crystal & method & remark & singlet TS enthalpy at 298 K with respect to the isolated reactants (step 1 of 2) [kJ/mol] \\
\hline
homogeneous gas reaction in which BBr$_{3}$ and AlI$_{3}$ swap ligands to yield BBr$_{2}$I and AlBrI$_{2}$ & PW6B95-D3(BJ)//ωB97X-D3(BJ) & not checked against measurements & -24.6 \\